Computed values

Formula  Symmetry  Case  Theory  Result
MgPa4O10  I4/m  -  DFT (r2SCAN)  F_vib(50 K) 53 meV atom⁻¹; F_vib(100 K) 51 meV atom⁻¹; F_vib(200 K) 40 meV atom⁻¹; F_vib(298 K) 21 meV atom⁻¹; F_vib(600 K) -78 meV atom⁻¹; F_vib(1000 K) -266 meV atom⁻¹
B2Ba2FeO6  P-1  300 K  r2SCAN+U  phonon thermal conductivity in the a direction inside one 100 nm grain 2.3 W/m·K; lattice thermal conductivity along the b axis within a single 100 nm grain 2.1 W/m·K; grain-interior phonon thermal conductivity parallel to c at 100 nm grain size 1.4 W/m·K
BeSe2Zn  Pna2_1  -  DFT (r2SCAN)  root-mean-square displacement of Zn along one axis at 0 K 0.047 angstrom; root-mean-square displacement of Be along one axis at 0 K 0.069 angstrom; root-mean-square displacement of Se along one axis at 0 K 0.040 angstrom
Ga2Se4Zn  P-42m  -  r2SCAN with spin–orbit coupling  intrinsic a-axis conductivity per unit relaxation time (σ_a/τ) at T = 900 K 0.00038 ×10¹⁸ per Ω m s; σ_c/τ (undoped, 900 K) 0.00034 ×10¹⁸ per Ω m s